{"formula": "HfTiCu", "sg": "P4/nmm, tetragonal", "xc": "PET-OMat-S (machine-learned potential)", "energy of formation [eV per atom]": -0.1}
{"formula": "Cs₂NaCrI₆", "sg": "P3̄m1, trigonal", "xc": "LAK", "remark": "doubtful: it includes the strain energy of another functional's geometry", "energy of formation [eV per atom]": -1.4}
{"formula": "Ru5Mn3", "sg": "I4/mmm", "xc": "MS-B86bl", "remark": "not the ground state; doubtful: it includes the strain energy of another functional's geometry", "energy of formation [eV per atom]": 0.1}
{"formula": "Pt₂TaS₆", "sg": "C2/m, monoclinic", "xc": "PET-OMat-S (machine-learned potential)", "remark": "doubtful: it includes the strain energy of another functional's geometry", "energy of formation [eV per atom]": -0.5}
{"formula": "CsAgC₂", "sg": "P4₂/mmc, tetragonal", "xc": "PET-MAD-S 1.6 (machine-learned potential)", "energy of formation [eV per atom]": 0.3}
{"formula": "ordered In₀.₆Ga₀.₄As", "sg": "C2, monoclinic", "xc": "SevenNet-l3i5 (machine-learned potential)", "energy of formation [eV per atom]": -0.3}
{"formula": "Sn2C3", "sg": "Imm2", "xc": "optB88-vdW", "remark": "doubtful: it includes the strain energy of another functional's geometry", "energy of formation [eV per atom]": 1.1}
{"formula": "Ba₅Mg", "sg": "P4/mmm, tetragonal", "xc": "r²SCAN+SOC", "energy of formation [eV per atom]": 0.0}
{"formula": "K2CAs2", "sg": "C2/m", "xc": "DFT-r2SCAN", "energy of formation [eV per atom]": -0.1}
{"formula": "Al₃PAs₂", "sg": "Immm, orthorhombic", "xc": "DFT-PBEsol", "energy of formation [eV per atom]": -0.3}
{"formula": "ZrTaAu₈", "sg": "P4/m, tetragonal", "xc": "DFT-r2SCAN", "energy of formation [eV per atom]": -0.2}
{"formula": "CrW₂CN₂", "sg": "I4/mmm, tetragonal", "xc": "PET-OMat-S (machine-learned potential)", "energy of formation [eV per atom]": -0.1}